Relaxed structures from a DFT study of Rh(hfac)(CO)2 adsorbed on Rh(111) precovered with 15.9 Zn per nm²

They can include metastable forms and reference structures, such as a clean host or a free molecule. Learned potentials proposed many of the starting structures, and made any amorphous part.

A slab (C7F6HO4Rh101Zn25), relaxed in rev-vdW-DF2 with the first 50 atoms held:
144
Lattice="13.4753 0 0 -6.7377 11.67 0 0 0 27.5" pbc="T T F"
Rh 0 1.556 6
Rh 2.695 1.556 6
Rh 5.39 1.556 6
Rh 8.085 1.556 6
Rh 10.78 1.556 6
Rh -1.347 3.89 6
Rh 1.348 3.89 6
Rh 4.043 3.89 6
Rh 6.738 3.89 6
Rh 9.433 3.89 6
Rh -2.695 6.224 6
Rh 0 6.224 6
Rh 2.695 6.224 6
Rh 5.39 6.224 6
Rh 8.085 6.224 6
Rh -4.043 8.558 6
Rh -1.347 8.558 6
Rh 1.348 8.558 6
Rh 4.043 8.558 6
Rh 6.738 8.558 6
Rh -5.39 10.892 6
Rh -2.695 10.892 6
Rh 0 10.892 6
Rh 2.695 10.892 6
Rh 5.39 10.892 6
Rh 1.348 0.778 8.2
Rh 4.043 0.778 8.2
Rh 6.738 0.778 8.2
Rh 9.433 0.778 8.2
Rh 12.128 0.778 8.2
Rh 0 3.112 8.2
Rh 2.695 3.112 8.2
Rh 5.39 3.112 8.2
Rh 8.085 3.112 8.2
Rh 10.78 3.112 8.2
Rh -1.347 5.446 8.2
Rh 1.348 5.446 8.2
Rh 4.043 5.446 8.2
Rh 6.738 5.446 8.2
Rh 9.433 5.446 8.2
Rh -2.695 7.78 8.2
Rh 0 7.78 8.2
Rh 2.695 7.78 8.2
Rh 5.39 7.78 8.2
Rh 8.085 7.78 8.2
Rh -4.043 10.114 8.2
Rh -1.347 10.114 8.2
Rh 1.348 10.114 8.2
Rh 4.043 10.114 8.2
Rh 6.738 10.114 8.2
Rh 8.084 0.003 10.347
Rh -1.344 2.33 10.358
Rh 1.349 2.329 10.363
Rh 4.045 2.332 10.358
Rh 6.738 2.333 10.352
Rh 9.432 2.332 10.35
Rh -2.694 4.668 10.359
Rh 0.003 4.666 10.362
Rh 2.698 4.667 10.362
Rh 5.392 4.672 10.367
Rh 8.086 4.678 10.37
Rh -4.043 7.011 10.38
Rh -1.347 7.002 10.36
Rh 1.35 7.001 10.361
Rh 4.047 7.002 10.365
Rh 6.739 7.013 10.384
Rh -5.389 9.332 10.407
Rh -2.703 9.333 10.383
Rh 0 9.335 10.358
Rh 2.704 9.333 10.364
Rh 5.401 9.333 10.385
Rh -6.727 11.66 10.389
Rh -4.05 11.661 10.387
Rh -1.356 11.664 10.373
Rh 4.05 11.665 10.366
Rh -0.004 1.567 12.571
Rh 2.698 1.568 12.568
Rh 5.391 1.564 12.569
Rh 8.078 1.561 12.566
Rh 10.764 1.568 12.555
Rh -1.35 3.89 12.57
Rh 1.345 3.894 12.577
Rh 4.037 3.89 12.574
Rh 6.731 3.883 12.566
Rh 9.427 3.885 12.563
Rh -2.695 6.211 12.562
Rh 0 6.224 12.574
Rh 2.688 6.223 12.572
Rh 5.379 6.221 12.59
Rh 8.078 6.216 12.591
Rh -1.337 8.565 12.565
Rh 1.344 8.562 12.567
Rh 4.034 8.556 12.589
Rh -2.696 10.899 12.614
Rh 0.004 10.902 12.56
Rh 2.675 10.902 12.552
Rh 5.367 10.903 12.597
Rh -4.039 8.564 12.658
Rh 6.727 8.556 12.666
Rh -5.38 10.894 12.679
Zn -2.602 7.725 14.647
Zn 4.067 0.823 14.707
Zn 6.741 0.791 14.716
Zn 9.412 0.792 14.713
Zn 1.362 0.861 14.699
Zn 12.077 0.853 14.669
Zn -0.001 3.135 14.721
Zn 2.698 3.129 14.73
Zn 5.39 3.113 14.722
Zn 8.081 3.102 14.717
Zn 10.765 3.122 14.716
Zn -1.332 5.421 14.717
Zn 1.345 5.445 14.725
Zn 4.018 5.422 14.716
Zn 6.728 5.394 14.698
Zn 9.448 5.396 14.701
Zn 8.106 7.701 14.723
Zn 0.028 7.777 14.715
Zn 2.663 7.77 14.71
Zn -1.284 10.131 14.691
Zn 1.334 10.124 14.72
Zn 3.94 10.132 14.673
Zn 6.66 10.177 14.696
Zn 5.326 7.734 14.761
Zn -3.946 10.134 14.85
O 8.175 8.387 16.634
O 6.219 10.296 16.738
C -4.447 9.486 16.895
F -2.689 7.872 17.229
Rh 6.212 8.284 17.317
C -5.032 10.655 17.543
C 7.126 10.969 17.495
F 12.456 1.219 17.646
C -3.28 8.997 17.742
C 6.4 6.546 17.948
C 4.453 8.338 17.918
F -2.31 9.938 17.865
H -4.37 11.282 18.141
C 13.25 0.368 18.362
O 6.491 5.489 18.392
O 3.389 8.36 18.354
F 0.704 1.12 18.991
F -3.665 8.654 19.001
F 5.708 11.488 19.313

A slab (C7F6HO4Rh101Zn25), relaxed in rev-vdW-DF2 with the first 50 atoms held:
144
Lattice="13.4753 0 0 -6.7377 11.67 0 0 0 27.5" pbc="T T F"
Rh 0 1.556 6
Rh 2.695 1.556 6
Rh 5.39 1.556 6
Rh 8.085 1.556 6
Rh 10.78 1.556 6
Rh -1.347 3.89 6
Rh 1.348 3.89 6
Rh 4.043 3.89 6
Rh 6.738 3.89 6
Rh 9.433 3.89 6
Rh -2.695 6.224 6
Rh 0 6.224 6
Rh 2.695 6.224 6
Rh 5.39 6.224 6
Rh 8.085 6.224 6
Rh -4.043 8.558 6
Rh -1.347 8.558 6
Rh 1.348 8.558 6
Rh 4.043 8.558 6
Rh 6.738 8.558 6
Rh -5.39 10.892 6
Rh -2.695 10.892 6
Rh 0 10.892 6
Rh 2.695 10.892 6
Rh 5.39 10.892 6
Rh 1.348 0.778 8.2
Rh 4.043 0.778 8.2
Rh 6.738 0.778 8.2
Rh 9.433 0.778 8.2
Rh 12.128 0.778 8.2
Rh 0 3.112 8.2
Rh 2.695 3.112 8.2
Rh 5.39 3.112 8.2
Rh 8.085 3.112 8.2
Rh 10.78 3.112 8.2
Rh -1.347 5.446 8.2
Rh 1.348 5.446 8.2
Rh 4.043 5.446 8.2
Rh 6.738 5.446 8.2
Rh 9.433 5.446 8.2
Rh -2.695 7.78 8.2
Rh 0 7.78 8.2
Rh 2.695 7.78 8.2
Rh 5.39 7.78 8.2
Rh 8.085 7.78 8.2
Rh -4.043 10.114 8.2
Rh -1.347 10.114 8.2
Rh 1.348 10.114 8.2
Rh 4.043 10.114 8.2
Rh 6.738 10.114 8.2
Rh 0.002 0.009 10.373
Rh 2.695 0 10.359
Rh 5.392 0 10.361
Rh 8.089 -0.001 10.358
Rh -1.344 2.343 10.383
Rh 1.346 2.341 10.381
Rh 4.043 2.334 10.361
Rh 6.741 2.334 10.362
Rh 9.438 2.34 10.37
Rh -2.684 4.665 10.395
Rh -0.001 4.666 10.401
Rh 2.686 4.661 10.378
Rh 5.392 4.668 10.359
Rh 8.093 4.666 10.368
Rh -4.032 6.997 10.374
Rh -1.344 6.997 10.382
Rh 1.342 6.997 10.371
Rh 4.039 6.997 10.363
Rh 6.745 7 10.363
Rh -5.388 9.332 10.357
Rh -2.692 9.334 10.362
Rh 0.002 9.334 10.361
Rh 2.697 9.333 10.36
Rh 5.393 9.331 10.352
Rh 4.047 11.669 10.357
Rh -0.003 1.548 12.606
Rh 10.775 1.536 12.56
Rh 2.694 1.551 12.568
Rh 5.387 1.56 12.577
Rh 8.08 1.554 12.571
Rh 4.047 3.895 12.566
Rh 6.73 3.893 12.571
Rh 9.422 3.895 12.606
Rh -2.716 6.246 12.617
Rh 0.011 6.248 12.616
Rh 2.702 6.235 12.571
Rh 5.389 6.229 12.57
Rh 8.074 6.231 12.579
Rh -4.051 8.57 12.572
Rh -1.351 8.578 12.577
Rh 1.35 8.572 12.574
Rh 4.044 8.561 12.571
Rh 6.733 8.559 12.571
Rh -5.394 10.887 12.567
Rh -2.701 10.901 12.569
Rh -0.001 10.903 12.568
Rh 2.692 10.891 12.569
Rh 5.386 10.879 12.564
Rh -1.348 3.874 12.669
Rh 1.34 3.891 12.66
Zn -1.375 5.477 14.633
Zn 1.37 0.721 14.71
Zn 9.411 0.743 14.723
Zn 12.107 0.695 14.699
Zn 4.046 0.782 14.727
Zn 6.733 0.79 14.725
Zn 10.717 2.997 14.679
Zn 2.755 3.082 14.678
Zn 5.396 3.12 14.723
Zn 8.049 3.094 14.701
Zn 1.413 5.5 14.719
Zn 4.065 5.458 14.711
Zn 6.719 5.456 14.715
Zn 9.376 5.463 14.739
Zn 2.706 7.803 14.714
Zn 5.391 7.782 14.718
Zn 8.077 7.795 14.716
Zn -2.696 7.867 14.717
Zn -0.004 7.882 14.716
Zn -4.049 10.125 14.719
Zn 1.352 10.141 14.715
Zn 4.036 10.095 14.721
Zn 6.735 10.096 14.719
Zn -1.351 10.182 14.704
Zn 0.022 2.977 14.823
O -0.076 5.237 16.351
O -2.811 5.409 16.684
C -0.195 3.895 16.8
Rh -1.284 6.815 17.142
F 2.152 3.916 17.324
C 10.836 4.225 17.314
C -1.481 3.505 17.357
F 8.465 4.028 17.566
C 0.915 3.564 17.785
C 0.168 7.797 17.764
H 11.979 2.57 17.921
C -2.48 8.047 17.871
F 0.95 2.238 18.067
C 9.663 3.818 18.182
O 1.024 8.404 18.239
O -3.174 8.81 18.381
F 9.708 2.515 18.541
F 0.769 4.224 18.969
F 9.635 4.559 19.322

A slab (C7F6HO4Rh101Zn25), relaxed in rev-vdW-DF2 with the first 50 atoms held:
144
Lattice="13.4753 0 0 -6.7377 11.67 0 0 0 27.5" pbc="T T F"
Rh 0 1.556 6
Rh 2.695 1.556 6
Rh 5.39 1.556 6
Rh 8.085 1.556 6
Rh 10.78 1.556 6
Rh -1.347 3.89 6
Rh 1.348 3.89 6
Rh 4.043 3.89 6
Rh 6.738 3.89 6
Rh 9.433 3.89 6
Rh -2.695 6.224 6
Rh 0 6.224 6
Rh 2.695 6.224 6
Rh 5.39 6.224 6
Rh 8.085 6.224 6
Rh -4.043 8.558 6
Rh -1.347 8.558 6
Rh 1.348 8.558 6
Rh 4.043 8.558 6
Rh 6.738 8.558 6
Rh -5.39 10.892 6
Rh -2.695 10.892 6
Rh 0 10.892 6
Rh 2.695 10.892 6
Rh 5.39 10.892 6
Rh 1.348 0.778 8.2
Rh 4.043 0.778 8.2
Rh 6.738 0.778 8.2
Rh 9.433 0.778 8.2
Rh 12.128 0.778 8.2
Rh 0 3.112 8.2
Rh 2.695 3.112 8.2
Rh 5.39 3.112 8.2
Rh 8.085 3.112 8.2
Rh 10.78 3.112 8.2
Rh -1.347 5.446 8.2
Rh 1.348 5.446 8.2
Rh 4.043 5.446 8.2
Rh 6.738 5.446 8.2
Rh 9.433 5.446 8.2
Rh -2.695 7.78 8.2
Rh 0 7.78 8.2
Rh 2.695 7.78 8.2
Rh 5.39 7.78 8.2
Rh 8.085 7.78 8.2
Rh -4.043 10.114 8.2
Rh -1.347 10.114 8.2
Rh 1.348 10.114 8.2
Rh 4.043 10.114 8.2
Rh 6.738 10.114 8.2
Rh 8.082 9.335 10.347
Rh 0.001 0.011 10.373
Rh 2.696 0 10.358
Rh 10.784 -0.001 10.358
Rh -1.343 2.345 10.387
Rh 1.346 2.342 10.383
Rh 4.043 2.333 10.36
Rh 6.741 2.332 10.362
Rh 9.438 2.335 10.363
Rh -2.681 4.664 10.389
Rh 0.004 4.669 10.407
Rh 2.687 4.663 10.38
Rh 5.391 4.667 10.359
Rh 8.091 4.667 10.358
Rh -4.034 6.997 10.366
Rh -1.339 6.994 10.385
Rh 1.339 6.995 10.384
Rh 4.034 6.996 10.37
Rh 6.739 7.004 10.35
Rh -2.688 9.33 10.364
Rh 0.002 9.332 10.365
Rh 2.693 9.332 10.367
Rh 5.392 9.336 10.352
Rh -1.345 11.668 10.361
Rh 1.35 11.668 10.362
Rh 2.695 1.543 12.565
Rh 10.772 1.548 12.568
Rh -0.006 1.553 12.614
Rh 5.39 1.556 12.574
Rh 8.081 1.556 12.577
Rh 4.054 3.896 12.562
Rh 6.737 3.892 12.57
Rh 9.422 3.888 12.571
Rh -2.715 6.238 12.597
Rh 2.699 6.234 12.591
Rh 5.392 6.231 12.562
Rh 8.067 6.232 12.556
Rh -4.061 8.57 12.552
Rh -1.349 8.566 12.589
Rh 1.345 8.569 12.59
Rh 4.046 8.567 12.566
Rh 6.731 8.562 12.566
Rh -5.396 10.884 12.559
Rh -2.7 10.893 12.567
Rh -0.003 10.898 12.572
Rh 2.693 10.897 12.574
Rh 5.384 10.888 12.569
Rh -1.343 3.88 12.679
Rh 1.344 3.883 12.658
Rh -0.003 6.234 12.666
Zn 2.79 3.058 14.646
Zn 1.365 0.713 14.691
Zn 12.102 0.734 14.707
Zn 4.06 0.754 14.714
Zn 6.738 0.781 14.725
Zn 9.42 0.768 14.73
Zn 5.42 3.11 14.717
Zn 8.065 3.102 14.721
Zn 10.716 3.059 14.699
Zn -1.44 5.481 14.697
Zn 1.427 5.467 14.722
Zn 4.095 5.457 14.701
Zn 6.723 5.454 14.716
Zn 9.344 5.452 14.669
Zn 2.736 7.815 14.698
Zn 5.398 7.789 14.717
Zn 8.064 7.79 14.713
Zn -2.761 7.859 14.674
Zn -4.057 10.12 14.72
Zn -1.354 10.146 14.71
Zn 1.357 10.147 14.716
Zn 4.042 10.114 14.722
Zn 6.729 10.104 14.716
Zn 0.01 7.858 14.761
Zn 0.032 3.018 14.851
O 0.881 5.058 16.635
O -1.748 5.811 16.74
C 0.349 3.772 16.896
F 2.623 3.046 17.227
Rh -0.003 6.814 17.317
C -0.955 3.701 17.545
C -1.881 4.69 17.499
F 9.228 4.948 17.649
C 1.354 3.001 17.741
F 1.018 1.691 17.864
C 1.603 7.509 17.947
C -0.918 8.317 17.918
H -1.171 2.815 18.145
C 10.363 4.693 18.366
O 2.569 7.951 18.388
O -1.461 9.232 18.354
F 1.462 3.504 19.001
F 10.178 3.517 19.005
F -3.037 5.672 19.309

A slab (C7F6HO4Rh101Zn25), relaxed in rev-vdW-DF2 with the first 50 atoms held:
144
Lattice="13.4753 0 0 -6.7377 11.67 0 0 0 27.5" pbc="T T F"
Rh 0 1.556 6
Rh 2.695 1.556 6
Rh 5.39 1.556 6
Rh 8.085 1.556 6
Rh 10.78 1.556 6
Rh -1.347 3.89 6
Rh 1.348 3.89 6
Rh 4.043 3.89 6
Rh 6.738 3.89 6
Rh 9.433 3.89 6
Rh -2.695 6.224 6
Rh 0 6.224 6
Rh 2.695 6.224 6
Rh 5.39 6.224 6
Rh 8.085 6.224 6
Rh -4.043 8.558 6
Rh -1.347 8.558 6
Rh 1.348 8.558 6
Rh 4.043 8.558 6
Rh 6.738 8.558 6
Rh -5.39 10.892 6
Rh -2.695 10.892 6
Rh 0 10.892 6
Rh 2.695 10.892 6
Rh 5.39 10.892 6
Rh 1.348 0.778 8.2
Rh 4.043 0.778 8.2
Rh 6.738 0.778 8.2
Rh 9.433 0.778 8.2
Rh 12.128 0.778 8.2
Rh 0 3.112 8.2
Rh 2.695 3.112 8.2
Rh 5.39 3.112 8.2
Rh 8.085 3.112 8.2
Rh 10.78 3.112 8.2
Rh -1.347 5.446 8.2
Rh 1.348 5.446 8.2
Rh 4.043 5.446 8.2
Rh 6.738 5.446 8.2
Rh 9.433 5.446 8.2
Rh -2.695 7.78 8.2
Rh 0 7.78 8.2
Rh 2.695 7.78 8.2
Rh 5.39 7.78 8.2
Rh 8.085 7.78 8.2
Rh -4.043 10.114 8.2
Rh -1.347 10.114 8.2
Rh 1.348 10.114 8.2
Rh 4.043 10.114 8.2
Rh 6.738 10.114 8.2
Rh 6.736 2.334 10.348
Rh -1.342 2.328 10.377
Rh 1.341 2.327 10.375
Rh 4.037 2.327 10.367
Rh 9.44 2.328 10.368
Rh -2.694 4.665 10.36
Rh 0.001 4.665 10.362
Rh 2.697 4.666 10.357
Rh 5.391 4.665 10.354
Rh 8.084 4.674 10.365
Rh -4.041 7.003 10.368
Rh -1.345 7.001 10.36
Rh 1.351 7.002 10.363
Rh 4.045 7.011 10.373
Rh 6.739 7.005 10.362
Rh -5.388 9.338 10.376
Rh -2.696 9.334 10.367
Rh 0.004 9.336 10.361
Rh 2.701 9.338 10.373
Rh 5.391 9.347 10.382
Rh -4.044 11.664 10.37
Rh -1.352 11.665 10.369
Rh 1.361 11.665 10.373
Rh 4.051 11.667 10.384
Rh 6.739 11.665 10.408
Rh -0.003 1.563 12.642
Rh 2.699 1.561 12.574
Rh 5.39 1.561 12.571
Rh 8.067 1.568 12.555
Rh 10.766 1.57 12.595
Rh -1.354 3.9 12.571
Rh 1.35 3.901 12.567
Rh 4.038 3.89 12.572
Rh 6.729 3.889 12.569
Rh 9.418 3.897 12.562
Rh -2.698 6.221 12.567
Rh -0.002 6.227 12.579
Rh 2.69 6.222 12.574
Rh 5.384 6.207 12.559
Rh 8.08 6.226 12.594
Rh 6.732 8.529 12.553
Rh -4.04 8.554 12.599
Rh -1.342 8.562 12.567
Rh 1.344 8.56 12.573
Rh 4.036 8.563 12.613
Rh -5.37 10.892 12.613
Rh -2.69 10.89 12.596
Rh -0.001 10.897 12.569
Rh 2.696 10.895 12.619
Rh 5.377 10.906 12.659
Zn 6.759 9.983 14.598
Zn 1.386 0.809 14.716
Zn 4.061 0.792 14.716
Zn 6.717 0.786 14.72
Zn 9.337 0.83 14.681
Zn 2.699 3.122 14.721
Zn 5.381 3.111 14.72
Zn 8.056 3.128 14.719
Zn 0.009 3.192 14.691
Zn 10.724 3.195 14.709
Zn 4.031 5.422 14.72
Zn 6.727 5.419 14.718
Zn -1.345 5.456 14.729
Zn 1.352 5.455 14.726
Zn 9.421 5.453 14.707
Zn -2.632 7.747 14.679
Zn 5.368 7.686 14.682
Zn 0.013 7.78 14.728
Zn 2.671 7.758 14.706
Zn -1.302 10.115 14.716
Zn 1.331 10.114 14.715
Zn 12.011 0.945 14.761
Zn 8.082 7.761 14.772
Zn -3.939 10.075 14.775
Zn 4.024 10.1 14.816
O -6.41 11.258 16.192
C 12.533 0.103 16.597
Rh -5.35 9.512 16.931
C 4.738 10.756 16.918
H 3.796 11.216 17.228
C -4.478 7.969 17.436
F 0.222 1.993 17.495
C 4.992 9.504 17.532
O 6.051 8.818 17.554
C 12.733 1.062 17.756
O -3.94 7.071 17.929
F 3.698 7.516 17.909
F 11.59 1.733 18.046
F 2.612 9.408 18.027
C -4.258 10.611 18.046
C 3.813 8.818 18.265
O -3.481 11.209 18.649
F 13.125 0.428 18.899
F 4.03 8.862 19.597
